Calculated properties

In substituting for one Zr atom at a depth of 4.3 Å in Si-terminated ZrSi2(021), axes c < a < b
functional: rev-vdW-DF2
height of In above the clean surface's top atoms: -4.28 Å
displacement of In from the lattice site: 0.33 Å
distance from In to the nearest Si: 2.71 Å
Bader charge of In: 0.51 e
largest displacement of a host atom: 0.23 Å